{"formula": "W(cyclo[CCHCHCHCH]) adsorbed on W(110)", "xc": "rev-vdW-DF2", "shortest adsorbate-surface W-W bond length [Å]": 2.50, "d_min(C–W), adsorbate C to surface W [Å]": 2.18, "length of the W–C bond in the adsorbed state [Å]": 2.10, "longest C–C bond in the adsorbed species [Å]": 1.50}